{"formula": "amorphous In-Ga-Zn oxide (In:Ga:Zn = 4:2:3)", "case": "Ga atom (bonded to 5 O; 2.48 Å from the defect) at interstitial H (charge +1; as a hydroxyl; nearest metals Zn at 2.3 Å, In at 2.4 Å, Ga at 2.5 Å, Zn at 2.7 Å and In at 3.0 Å)", "xc": "HSE06 on r²SCAN geometries", "remark": "such values missed their lab check; a learned potential made the glass; includes a lasting rearrangement of the glass", "⁷¹Ga quadrupole coupling C_Q (eQV_zz/h) [MHz]": 14.6}
{"formula": "D019 MoIr₃", "case": "J ∥ [112̄0] on (0001), single crystal, Fuchs-Sondheimer-type diffuse surfaces with p = 0", "xc": "r²SCAN + a Boltzmann size-effect model", "remark": "not checked against measurements; its bulk resistivity comes from a calculation that missed its lab check", "295 K resistivity of a 5 nm-thick film [μΩ·cm]": 20.8, "295 K resistivity of a 10 nm-thick film [μΩ·cm]": 18.0, "295 K resistivity of a 20 nm-thick film [μΩ·cm]": 16.5}
{"formula": "single Cu adatom on 4H-SiC(0001), with one H on each top Si atom", "xc": "r²SCAN+rVV10", "adatom–H bond length (shortest) at the most stable site [Å]": 1.85, "height h at the preferred adsorption site, above the top atom of the clean surface [Å]": 0.78, "Bader charge at the lowest-energy site [e]": 0.08, "adatom local spin magnetic moment, magnitude, by Hirshfeld analysis at the energetically most favorable site [Bohr magnetons]": 0.60}
{"formula": "amorphous In-Ga-Zn oxide (In:Ga:Zn = 1:3:6)", "case": "O atom (neighbours Zn at 1.91 Å (which has 3 O), Zn at 1.97 Å (4 O), Zn at 2.17 Å (4 O), In at 2.18 Å (5 O); 1.92 Å from the defect) at an O vacancy holding one H (charge 0; as H on metal; the missing O was bonded to 1 In and 2 Zn; nearest metals Zn at 1.8 Å, In at 2.2 Å, Zn at 2.5 Å, Zn at 2.8 Å and Zn at 3.0 Å)", "xc": "HSE06 on r²SCAN geometries", "remark": "not checked against measurements; a learned potential made the glass; it may ionize in a larger cell; this form is never the stable one in HSE06", "Fermi contact coupling A_iso of ¹⁷O [MHz]": -88.0, "principal value of A(¹⁷O) with the smallest magnitude [MHz]": -72.0, "¹⁷O hyperfine tensor eigenvalue of second-largest magnitude [MHz]": -73.0, "largest-magnitude ¹⁷O A-tensor principal component [MHz]": -119}
{"formula": "O vacancy in low-density a-InGaZnO₄ (density 5.24 g/cm³)", "case": "structure 3, 168 atoms per cell", "xc": "HSE06 (relaxed in HSE06) + transition-state theory with r²SCAN prefactors", "remark": "a learned potential made the glass; not checked against measurements; corrected for the glass's own relaxation", "log10 defect diffusivity (cm²/s), 100 °C, E_F at conduction band minimum, trapping at q = 0": -23.5, "log10 defect diffusivity (cm²/s), 200 °C, E_F at conduction band minimum, trapping at q = 0": -18.3, "log10 defect diffusivity (cm²/s), 300 °C, E_F at conduction band minimum, trapping at q = 0": -14.9, "log10 defect diffusivity (cm²/s), 400 °C, E_F at conduction band minimum, trapping at q = 0": -12.6}
{"formula": "gas-phase dissociative ionization e⁻ + MoCpBr → MoBr⁺ + Cp + 2 e⁻", "xc": "PBE0-D3(BJ)//ωB97X-D3(BJ)", "remark": "not checked against measurements", "thermochemical reaction threshold ΔE(0 K) [eV]": 11.77}
{"formula": "reaction Ru(MeCp)2(g) + 10/3 HCHO(g) → Ru(s) + 6 C2H2(g) + 10/3 CO(g) + 13/3 H2(g)", "xc": "CCSD(T) with measured sublimation enthalpies", "reaction enthalpy at 298 K [eV]": 12.69}
{"formula": "hydroxylated wz-ZnO(0001) (5.6 μ-OH nm⁻²)", "case": "surface O atom (bonded to 3 Zn, and to Zn of the adsorbate; level with the adsorbate-free surface's top heavy atom) beside the adsorbed product of the step O-ZnEt* + O3 → O-Zn(CH2CH2-OOOH)* (earlier: ZnEt2 binds at O-H and loses Et as C2H6), coverage = 0.92/nm2", "xc": "r²SCAN+rVV10", "remark": "the slab has an unscreened polarization field; the product may have lower forms", "d_min(O–Zn) [Å]": 2.01, "maximum O–Zn bond length [Å]": 2.24, "substrate–adsorbate bond distance d(O–Zn) [Å]": 1.87}
{"formula": "an isolated pair of neutral Kr and Pd atoms", "case": "lowest electronic state found, classical scattering by the repulsive part of the potential, by centre-of-mass energy", "xc": "scalar-relativistic ωB97M-V", "remark": "not checked against measurements", "transport cross section at 100 eV [Å²]": 4.64, "transport cross section at 300 eV [Å²]": 3.01, "transport cross section at 1000 eV [Å²]": 1.69, "transport cross section at 3000 eV [Å²]": 0.881}
{"formula": "SiH₂F₂ on the Ru/Si-terminated CsCl-type RuSi(110) surface", "xc": "optB88-vdW//rev-vdW-DF2", "remark": "the same calculation in rev-vdW-DF2 missed its lab check on binding energies; some starts fell apart, so it may be short-lived", "harmonic Gibbs free energy of adsorption at 10 Pa and 200 °C [eV]": -0.20, "harmonic Gibbs free energy of adsorption at 10 Pa and 300 °C [eV]": 0.06, "harmonic Gibbs free energy of adsorption at 10 Pa and 400 °C [eV]": 0.31}
{"formula": "amorphous In-Ga-Zn oxide (In:Ga:Zn = 3:1:2)", "case": "H atom (neighbours In at 1.85 Å (which has 4 O), In at 1.99 Å (5 O); nearest O at 2.75 and 2.79 Å) at an O vacancy holding one H (charge +1; as H on metal; the missing O was bonded to 2 In, 1 Ga and 1 Zn; nearest metals In at 2.0 Å, In at 2.2 Å, Ga at 2.3 Å, Zn at 2.9 Å and Ga at 3.3 Å)", "xc": "LAK on r²SCAN geometries", "remark": "such values missed their lab check, which had only other elements; a learned potential made the glass", "²H quadrupolar coupling constant (C_Q) [MHz]": 0.060, "asymmetry η_Q of the quadrupole coupling tensor": 0.22}
{"formula": "gas-phase ion-pair formation e⁻ + Mo(CO)(CNMe) → Mo(CO)⁺ + CNMe⁻ (as loosely held pieces) + e⁻", "case": "CNMe: methyl isocyanide", "xc": "CCSD(T)//ωB97X-D3(BJ)", "remark": "not checked against measurements; some of this molecule's thresholds have a large triples correction; a ground state's spin is unsure", "thermochemical reaction threshold ΔE(0 K) [eV]": 8.24}
{"formula": "transition state of the gas-phase reaction HfCpCl3 + SiF(OSiH3)3 → HfCpCl2F + SiCl(OSiH3)3", "case": "singlet path; second reactant: a molecular model of a fluoride; surface modeled: silica", "xc": "ωB97X-D3(BJ)", "remark": "another of the model's groups binds in the highest saddle, which may lie too low", "distance between the Hf and Cl atoms of the bond being broken [Å]": 2.67, "MBO(Hf–Cl) for the breaking bond": 0.48, "distance between the Si and F atoms of the bond being broken [Å]": 1.74, "MBO(Si–F) for the breaking bond": 0.78, "interatomic distance R(Hf-F) of the incipient bond [Å]": 2.23, "Mayer bond order of the forming Hf-F bond": 0.35}
{"formula": "(314̄2) twin boundary of TaN in its WC-type structure", "xc": "r²SCAN", "remark": "not checked against measurements", "W_sep (perfect crystal, cleaved on the boundary planes) [J/m²]": 6.74}
{"formula": "the reaction Ir(CH3CH(CH2)CH3)(CO)3* → Ir(CO)3* + CH3CH(CH2)CH3* on Al/Ir-terminated IrAl(110)", "xc": "rev-vdW-DF2", "remark": "a lower path, on which other bonds change too, may exist", "d(Ir–C) at the transition state for the bond being cleaved [Å]": 2.64, "transition-state imaginary-mode wavenumber with immobile slab atoms, sign dropped [cm^-1]": 198, "transition-state net Bader charge of the adsorbate [e]": -1.03, "ΔE_ZPE‡ for the forward reaction [eV]": -0.08}
{"formula": "2-atom copper nucleus on the clean InP(110) surface", "case": "most stable configuration found, no reaction with the surface", "xc": "GGA-PBEsol", "remark": "the same calculation in r2SCAN+rVV10 missed its lab check; an atom lies within the surface; includes the cost of raising sunken adatoms to the surface; rests on an intact structure that is metastable against reacting with the surface", "energy gain per atom on clustering of isolated adatoms (positive if clustering is favourable) [eV]": 0.38, "detachment energy of one atom to an isolated adatom [eV]": 0.77}
{"formula": "amorphous SiO₂ with a methylated surface, used as a model of SiOCH, having 2.8 Si-CH₃ and 1.4 OH per square nanometer", "case": "reaction OH* + iPrOH → OiPr* + H2O (iPrOH = isopropanol), A = 1.45 nm² per cell", "xc": "rev-vdW-DF2//r²SCAN+rVV10", "remark": "not checked against measurements; one patch of a glass that a learned potential made; the slab may have a lower form", "reaction energy from the separated reactants to the adsorbed products [eV]": -0.51, "reaction energy between isolated reactants and isolated products [eV]": -0.27, "by-product desorption energy [eV]": 0.24}
{"formula": "titanium impurity at the Σ5 (310)[001] symmetric tilt boundary in fcc iridium", "case": "substitutional (Ir replaced), solute loading 1.07 atoms per nm²", "xc": "PBEsol + Landauer transport", "remark": "the same calculation in r2SCAN missed its lab check on pure metals' clean boundaries; may not be converged", "solute contribution to the specific grain boundary resistance [fΩ m²]": 0.055, "specific resistance (resistance × area) [fΩ m²]": 0.839, "average reflection probability R [%]": 63.3, "Landauer conductance per unit area [×10¹⁵ S/m²]": 0.7549}
{"formula": "β-Si₃N₄", "case": "nitrogen-site sulfur (S_N), nitrogen site having 3 silicon neighbours, mean distance 1.74 Å, excess of spin-up over spin-down worth 1 μB at charge -2 and 0 μB at charge -3, charge -2 relaxed to a metastable form", "xc": "DD-r²SCAN + one-dimensional multiphonon theory with HSE06 coupling", "remark": "it has rearranged away from the named sites; one charge is never the lowest (negative U); a lower electronic state was found; the repulsion is overstated; depends on where the coupling is taken; such values missed their lab check badly, and real capture can be far faster", "electron capture cross section by direct multiphonon emission at 300 K for the defect in charge state -2 [cm²]": 7.2e-20}
{"formula": "fluorinated β-Ga₂O₃(010) with 11.6 F/nm²", "case": "reaction Ga(OiPr)* + F* + iPrOH(g) → Ga(OiPr)2* + HF(g) at a top Ga atom (originally bonded to 3 F and 2 O), surface area of 1.37 nm² per cell", "xc": "HSE06-D3(BJ)//r²SCAN+rVV10", "remark": "not checked against measurements; a state may be metastable; the surface is metastable, as it has a lower form", "ligand-uptake reaction energy [eV]": -0.08}
{"formula": "Si–Ge bond cleavage in Si(SiH₃)₂(OH)-GeH₃ (a cluster model of SiGe) by HF in aqueous solution", "case": "associative attack at 1 molar etchant, with 3 more water molecules included explicitly", "xc": "LC-ωPBE-D3(BJ)/SMD//B3LYP-D4", "remark": "this method missed its lab check; ωB97M-V's barriers for Ge and SiGe are far above those from measured etch rates", "largest free energy barrier at 25 °C measured from the reactants or any preceding minimum [kJ mol⁻¹]": 93.3, "log10(k_Eyring/s⁻¹) per bond at 25 °C with 1 mol/L etchant": -3.5}
{"formula": "the aqueous cleavage of the Si-Cl bond of SiH2(SiH3)-Cl (a cluster model of silicon after a halogen's etch) by acid hydrolysis with H3O⁺", "case": "3 further explicit waters, etchant at 1 mol/L, associative path", "xc": "LC-ωPBE-D3(BJ)/SMD//B3LYP-D4", "remark": "this method missed its lab check; the change with temperature is unreliable; probably too high, as the hydronium must stay beside the bond", "log10(k_Eyring/s⁻¹) per bond at 80 °C with 1 mol/L etchant": 1.1, "log10(k_Eyring/s⁻¹) per bond at 160 °C with 1 mol/L etchant": 1.4}
{"formula": "Y2Ni2Sn", "sg": "Immm", "case": "r2SCAN structure, axes a < b < c", "xc": "HSE06 + Boltzmann transport with a constant mean free path", "remark": "the same calculation in r2SCAN missed its lab check; a component's sign depends on the scattering that is assumed", "low-field Hall coefficient R_0 for H ∥ a at T = 295 K [×10⁻¹⁰ m³/C]": -4.18, "ordinary low-field Hall coefficient R_H for B ∥ b at 295 K (negative for electrons) [×10⁻¹⁰ m³/C]": -4.08, "low-field ordinary Hall coefficient R_H at 295 K for B ∥ c [×10⁻¹⁰ m³/C]": 1.32, "ordinary ⟨R_H⟩ (295 K, B → 0, orientation average) [×10⁻¹⁰ m³/C]": -2.31}
{"formula": "dissociation of SiCl₃N(C(CH₃)(NCH₃))(CH₃)* into Me-amd* and SiCl₃* on the Ni-terminated δ-Ni₂Si(100) surface (axes b < a < c)", "case": "Me-amd: N,N'-dimethylacetamidinate", "xc": "optB88-vdW//rev-vdW-DF2", "remark": "the same calculation in rev-vdW-DF2 missed its lab check; DFT didn't follow the whole path; further bonds break past the saddle", "E_TS relative to the gas-phase reactant [eV]": -1.14}